PBEsol predicts that TaNi6Ga (space group P-6m2) has a D(E) averaged from about 0.2 eV below to about 0.2 eV above E_F of 0.440 states/eV per atom, an arithmetic mean of the Voigt and Reuss shear moduli of 86.35 GPa, an E_Hill of 229.8 GPa, an elastic modulus C11 of 364.0 GPa, an elastic modulus C12 of 168.5 GPa and an elastic modulus C13 of 143.2 GPa.
PBEsol predicts that WV (space group Fd3̄m) has a D(E) averaged from about 0.2 eV below to about 0.2 eV above E_F of 0.878 states/eV per atom, a free-carrier plasma energy averaged over all directions of 7.399 eV and a direction-averaged resistivity scaling figure of merit (ρ_0λ) of 5.824 10⁻¹⁶ Ω m².
PBEsol predicts that ordered TaGe₀.₅Si₁.₅ (space group Cm) has a D(E) averaged from about 0.2 eV below to about 0.2 eV above E_F of 0.274 states/eV per atom, an arithmetic mean of the Voigt and Reuss shear moduli of 146.8 GPa, an E_Hill of 348.2 GPa, a free-carrier plasma energy averaged over all directions of 5.573 eV, a direction-averaged resistivity scaling figure of merit (ρ_0λ) of 13.17 10⁻¹⁶ Ω m² and a Voigt-Reuss-Hill Poisson ratio ν_VRH of 0.186.
LDA predicts that ZrHfMo (space group I4mm) (fixed ZrNbMo cell) has a D(E) averaged from about 0.2 eV below to about 0.2 eV above E_F of 1.479 states/eV per atom and an average band velocity magnitude at E_F of 3.168 10⁵ m/s.
optB88-vdW gives NiAs-type SnCu a D(E) averaged from about 0.2 eV below to about 0.2 eV above E_F of 0.334 states/eV per atom and an average band velocity magnitude at E_F of 11.15 10⁵ m/s.
MN15-L predicts that Ca2O2Cl3 (space group C2/m) (-2% uniaxial strain along [100]) has a D(E) averaged from about 0.2 eV below to about 0.2 eV above E_F of 0.583 states/eV per atom.
PBEsol gives FeCo₄Mn (space group P3m1) a D(E) averaged from about 0.2 eV below to about 0.2 eV above E_F of 1.339 states/eV per atom, a spin polarization near E_F of -0.92 %, an arithmetic mean of the Voigt and Reuss shear moduli of 117.9 GPa, an E_Hill of 297.2 GPa, an elastic modulus C11 of 406.5 GPa and an elastic modulus C12 of 180.3 GPa.
vdW-DF2 gives La4PtIn3 (space group Pmm2) a D(E) averaged from about 0.2 eV below to about 0.2 eV above E_F of 1.305 states/eV per atom.
HSE06 gives SrAu4Ag (space group F-43m) (remark: doubtful) a D(E) averaged from about 0.2 eV below to about 0.2 eV above E_F of 0.345 states/eV per atom.
PBEsol gives V₄PdZn (space group P4/mmm) (fixed V₄NiZn cell) a D(E) averaged from about 0.2 eV below to about 0.2 eV above E_F of 0.956 states/eV per atom.
HSEsol predicts that ZrNbMo₄ (space group P3̄m1) (fixed WNbMo₄ cell) has a D(E) averaged from about 0.2 eV below to about 0.2 eV above E_F of 0.531 states/eV per atom.
r2SCAN gives La₂AsTe (space group R3̄m) a D(E) averaged from about 0.2 eV below to about 0.2 eV above E_F of 0.441 states/eV per atom and an average band velocity magnitude at E_F of 5.387 10⁵ m/s.